Calculated properties

With r2SCAN meta-GGA, we obtain for Zr5C4 (space group No. 166) a D(E) averaged from about 0.2 eV below to about 0.2 eV above E_F of 0.405 states/eV per atom.

With HSEsol, we obtain for a Zn atom occupying a Si lattice site (Zn_Si) in Hf2Si (space group No. 140) (1 of 8 replaced) a D(E) averaged from about 0.4 eV below to about 0.4 eV above E_F of 0.418 states/eV per atom.

With PBEsol+SOC, we obtain for IrMnMoSi (space group No. 216) (remark: doubtful) a magnetic moment per atom of 0.54 μ_B/atom.

With GGA-PBEsol, we obtain for Cr7Ge (space group No. 229) (pair in the far arrangement) (remark: doubtful) a minimum Ge–Ge separation of 4.944 Å.

Calculations on a Nb atom occupying a vanadium lattice site (Nb_V) (site 1 of 2) in V3CaSb4 (space group No. 69) (1 of 12 replaced) with HSE03 yield a D(E) averaged from about 0.4 eV below to about 0.4 eV above E_F of 0.611 states/eV per atom.

Calculations on half-Heusler RhHfAs with GGA-PBEsol yield an effective mass of electrons of 0.18 m₀.

Calculations on a Sb atom occupying a Nb lattice site (Sb_Nb) in C15 Cr2Nb (1 of 8 replaced) with rev-vdW-DF2 yield a D(E) averaged from about 0.4 eV below to about 0.4 eV above E_F of 1.048 states/eV per atom.

Calculations on a Bi atom occupying a Te lattice site (Bi_Te) (next to 1 Hg and 3 Zn) in Zn2Hg3BeTe6 (space group No. 8) (1 of 18 replaced) with r2SCAN+SOC (remark: doubtful: it includes the strain energy of another functional's geometry) yield a substitutional energy of 1.66 eV.

Calculations on a (100) film of ZnRhSr (thickness ≈ 9 Å, indices referred to the ordered cell, Cu substituted for the outermost Rh) with r2SCAN meta-GGA yield a vacuum work function of 3.04 eV.

Calculations on Pd2Sr2Ba (space group No. 36) with GGA-PBEsol yield a bulk modulus B of 26 GPa.

Measurements on ZrO2 (phase not stated) find an electron affinity of 2.4 eV. Calculations on a (110)-oriented polar orthorhombic ZrO2 surface (3.6 Å thick film) with HSE06 hybrid DFT yield an electron affinity (EA) of 1.80 eV.

Calculations on a (001)-oriented Nb2TiGe6 surface (space group No. 21) (20.3 Å thick film) with r2SCAN meta-GGA yield an avg. NN distance r_NN of 2.640 Å, a geometric slab thickness excluding atomic radii of 18.30 Å and a min. internuclear distance of 2.582 Å.

Calculations on Al substituting for Si (site 1 of 2) in keatite (SiO2) (space group P43212) (1 in 12) with r2SCAN meta-GGA yield a total spin moment per cell of 1 μB and a maximum spin magnetic moment on a single atom of 0.149 μB.

With r2SCAN meta-GGA, we obtain for LiMgN (space group F-43m) an E_form of -0.78 eV/atom.

Calculations on a (100)-oriented ReCs2FBr5 surface (space group No. 107) (3.7 Å thick film) with SevenNet-l3i5 (machine-learned potential) (remark: not the ground state) yield a γ_surf of 0.06 J m⁻².

With r2SCAN meta-GGA, we obtain for neutral Pt on the Ni site (Pt_Ni) (next to 4 Ni and 8 Pt) in Ni3Pt4Mo (space group No. 12) (32-atom supercell) a D(E) averaged from about 0.4 eV below to about 0.4 eV above E_F of 0.990 states/eV per atom, a spin polarization around the Fermi energy of -25.95 % and a maximum spin magnetic moment on a single atom of 1.027 μB.